Calculated properties

compound & space group & system & functional & remark & result & observed \\
\hline
ScNaP2S6 & Fdd2 & Ge at the P position, 12.5% Ge & HSE06 & - & calculated widest gap near the Fermi level 2.707 eV; calculated gap between filled and empty levels 0.760 eV; net spin moment of the cell 1 μB; largest spin moment on one atom 0.095 μB & - \\
Al3Ru2Mg & P4/mmm & (101) surface plane, 11.7 Å film & SG4 & doubtful: it includes the strain energy of another functional's geometry & surface energy 2.4 J/m2 & - \\
4H-Ag & P63/mmc & (11-20) surface, 4.3 Å film & r2SCAN+D3(BJ) & - & work function 4.3 eV & Ag (Fm-3m): work function 4.26 eV (flagged relatively uncertain, photoemission) \\
PbClI & P3m1 & sheet, 2 layers & HSE12 & doubtful & ionization energy 7.4 eV & - \\
MoTa2 & C2/m & (100) surface plane, 12.0 Å film & HSE06 & - & work function 3.9 eV & - \\
CaBa2SeO6 & Fm-3m & - & PBEsol & - & volume 14 Å³/atom & - \\
Cd2TlRbK2Si2S8 & P222 & - & MGGAC & doubtful & mean electron effective mass 0.54 m_e & - \\
FeW2MoS4 & P-1 & - & PBEsol & - & density of states within about 0.4 eV of the Fermi level 0.492 states/eV per atom; spin polarisation near the Fermi level -17.84 %; largest spin moment on one atom 2.776 μB; energy of mixing from Mo3FeS4 and W3FeS4 in the P-1 structure -6.73 meV/atom & - \\
Pt3Ti2S5Se5 & P1 & - & r2SCAN+D3(BJ) & - & lattice constant a 3.564 Å; lattice constant b 8.371 Å; lattice constant c 10.94 Å & - \\
GaNi8Pt2 & C2/m & (110) surface plane, 6.9 Å film & PBEsol & - & net magnetic moment 0.4 μB/atom & - \\
TlLaSSe & R3m & (11-20) surface plane, 4.3 Å film & N12-SX & - & electron affinity 1.9 eV & - \\
Al2GaInO6 & C2/c & - & PBEsol & - & calculated smallest direct gap 1.857 eV & - \\
InPt4 & - & thin (100)-oriented layer, about 9 Å thick ({310} on the underlying cubic axes) & PBEsol+SOC & - & density of states within about 0.2 eV of the Fermi level 0.910 states/eV per atom & - \\
PdTiSi & Pnma & (010) surface plane, 7.5 Å film & r2SCAN & - & surface energy 2.3 J/m2 & - \\
Ga2MnMg6 & P-62m & (10-10) surface plane, 13.9 Å film & HSE06 & not the ground state & density of states within about 0.2 eV of the Fermi level 0.423 states/eV per atom; largest spin moment on one atom 4.464 μB & - \\
Al4Rh4Ir4Cd3Mg & P-43m & - & TASK & doubtful & density of states within about 0.4 eV of the Fermi level 0.314 states/eV per atom & - \\